{"compound": "Sc6MoAs2(10-10) surface", "space_group": "No. 189", "system": "6.3 Å thick layer", "method": "r²SCAN+SOC", "E_vac − EF [eV]": 2.95}
{"compound": "HfZr2Ti4N7", "space_group": "R3m", "system": "Pb substituting for Ti (site 1 of 4), 25% Pb", "method": "LAK", "DOS within ~0.4 eV of EF [states/eV per atom]": 0.264}
{"compound": "Ca6O5F", "space_group": "No. 12", "method": "PBEsol", "calculated band gap [eV]": 0.00}
{"compound": "Y2Ir3NiAl4", "space_group": "No. 115", "system": "neutral Ni interstitial (Ni_i), 30-atom supercell, referenced to the pure elements", "method": "PBEsol", "remark": "doubtful: it relaxed to a cell whose proportions differ from the given one's by over 8%", "ΔEf [eV]": 0.95}
{"compound": "TaPO5", "space_group": "P4/nmm", "method": "HSE06+BSE", "exciton binding energy (lowest direct state) [eV]": 1.485, "optical gap (lowest bright exciton) [eV]": 4.983, "real part of the complex refractive index at 589 nm with excitonic effects": 1.989}
{"compound": "L12 Au3Cu", "system": "Zn at the Au position (ZnAu), substituted fraction x = 1/24", "method": "PBEsol", "energy of substitution [eV]": -0.43}
{"compound": "Y16Sc3Al5O36", "space_group": "No. 1", "method": "PBEsol", "bulk modulus B0 [GPa]": 128}
{"compound": "MoSi7C8", "space_group": "No. 119", "system": "Sb at the Si position (SbSi) (site 1 of 2), substituted fraction x = 1/14", "method": "TM", "DOS within ~0.4 eV of EF [states/eV per atom]": 0.214, "spin polarisation in the vicinity of the Fermi level [%]": -2.59, "net spin magnetization integrated over the cell [μB]": 3.876, "largest atomic spin magnetic moment [μB]": 1.403}
{"compound": "orthorhombic SiSe2", "space_group": "Ibam", "system": "Re substituting for Si, 1 in 16", "method": "r²SCAN+D3(BJ)", "unit cell dimension a [angstrom]": 5.913, "b lattice parameter [angstrom]": 9.705, "length of lattice vector c [angstrom]": 5.874, "mean distance between the dopant and its 4 nearest neighbours [angstrom]": 2.368, "change in average atomic volume [%]": 0.169}
{"compound": "Cu2ZnSiSe4", "space_group": "No. 42", "method": "HSE03", "calculated band gap [eV]": 1.39, "lab value": "Cu2ZnSiSe4 (wurtz-stannite, Pmn21): band gap 2.15 eV (indirect, E perpendicular to c, extrapolated to 0 K)"}
{"compound": "Ca2Cu4ZnSi3", "space_group": "P-4m2", "system": "neutral Cu-on-Si antisite (4-fold site), 30-atom cell", "method": "LDA", "DOS within ~0.4 eV of EF [states/eV per atom]": 0.421}
{"compound": "Au2Ag6Sb", "system": "(010) slab, approximately 13 Å thick, indexed in the ordered unit cell, with Hg on the outermost Ag sites", "method": "r2SCAN", "DOS within ~0.2 eV of EF [states/eV per atom]": 0.288}